Computed values

NiAg₃La₂ (Pmm2) by vdW-DF-cx → mean density of states in a window of roughly ±0.2 eV centred on EF 0.774 states/eV per atom
C2N4O4Te3 (C2/c), +2.4% uniaxial strain along [010], other dimensions held by HSE06+D3 → average nearest-neighbor distance ⟨dNN⟩ 1.505 Å, distance from oxygen to the closest atom in its first coordination shell 1.224 Å, distance from oxygen to the furthest atom in its first coordination sphere 1.242 Å
CI₃F₃Si (C2/m), P = 1.5 GPa by HSE06+D3 → theoretical minimum vertical band gap 3.827 eV, mh* (harmonic average over directions) 1.709 m_e
HfNbPtS6 (P3m1), -3% biaxial strain in the (0001) plane by r2SCAN+D3(BJ) → volume per atom 19.4 Å^3/atom
CdHg4Se3Te2 (Cm) by Stillinger-Weber (force field) → G_Hill 17.73 GPa, isotropic Young's modulus in the Voigt–Reuss–Hill (VRH) scheme 47.27 GPa, Poisson's ratio from the Hill-averaged bulk and shear moduli 0.333, longitudinal sound velocity vl (polycrystalline) 3.031 km s⁻¹, polycrystalline transverse sound velocity 1.516 km s⁻¹, ΘD (elastic) 162.4 K
Mg₃STe₂ (Imm2) by GGA-PBEsol → softest optical mode frequency at q = 0 (negative if unstable) 49.95 cm-1, average high-frequency dielectric constant 5.272, directionally averaged long-wavelength refractive index 2.296
Al₃SbAs₂ (P3̄m1) by r²SCAN → elastic stiffness constant C33 140.8 GPa, elastic stiffness constant C44 44.64 GPa, Poisson's ratio from the Hill-averaged bulk and shear moduli 0.268, longitudinal sound velocity vl (polycrystalline) 5.296 km s⁻¹, polycrystalline transverse sound velocity 2.982 km s⁻¹, ΘD (elastic) 364.3 K
OsSrF₆ (R3̄m), constrained to the BaOsF₆ lattice by LDA → largest single-site spin moment (m_max) 1.548 μ_B
USnS (P4/nmm) by rVV10 → theoretical band gap 0.00 eV
AgSnBi (Cm) by GGA-PBEsol → volume per atom 26.6 Å^3/atom
AuFe₄Ta (F4̄3m) by HSE → net magnetization 1.67 μB per atom
Pb2NbIrO6 (Fm-3m) by HSE → theoretical band gap 2.09 eV
beta-tin silicon (I4₁/amd) by r²SCAN → mean density of states in a window of roughly ±0.4 eV centred on EF 0.332 states/eV per atom, energy per atom referenced to the P6/mmm structure -7.62 meV per atom
Ti₈Ge (I4/mmm), uniaxial [110] strain of +2% by GFN1-xTB (tight binding) → volume per atom 17.3 Å^3/atom
fcc argon by HSE06+D3 → conduction-band effective mass 0.60 m_e; vs experiment: electron mass = 0.45 m_e (solid, from Wannier series of CH3I impurity, impurity exciton spectra)
AlGa₃N₄ (P3m1), uniaxial [0001] strain of -0.8% by PET-MAD-S 1.6 (machine-learned potential) → volume per atom 11.1 Å^3/atom
Zn₂CdSe₂Te (P3m1), constrained to the MgZn₂Se₂Te lattice by HSE → conduction-band effective mass 0.12 m_e
Fe3Pd3Pt2Ni2 (Pm) by EAM (force field) → compression modulus 170 GPa
Pd2SnS6 (C2/m), on the lattice of Pd2GeS6 by LDA → mh* (harmonic average over directions) 0.855 m_e
MnBa₂S₄ (Fmmm) by r²SCAN (remark: not the ground state) → mean density of states in a window of roughly ±0.4 eV centred on EF 0.627 states/eV per atom, largest single-site spin moment (m_max) 3.272 μ_B
Sn₂In₃Ni₄Sb (P3m1), ε_biax = -2.4% in the (0001) plane by r²SCAN → mean density of states in a window of roughly ±0.2 eV centred on EF 0.350 states/eV per atom, strain energy Es 10.87 meV per atom, direction-averaged in-plane stress σip (positive for tension) -3.935 GPa
MnIr (P4/mmm), shear strain of +2.4% between the [110] and [001] directions by rVV10 → mean density of states in a window of roughly ±0.4 eV centred on EF 1.045 states/eV per atom, strain energy Es 4.873 meV per atom, shear stress τ 4.817 GPa
Al₅CoTa (P4/mmm), constrained to the HfCoAl₅ lattice by r²SCAN → average nearest-neighbor distance ⟨dNN⟩ 2.547 Å, average of the 12 shortest interatomic distances from the Ta site 2.861 Å
Cd2Pb8Se3STe6 (Pm) by r²SCAN (remark: doubtful: the cells may differ in a second way, such as a distortion that only some of them made, so their differences needn't come from the stated change) → average of the 4 shortest interatomic distances from the Pb site 3.141 Å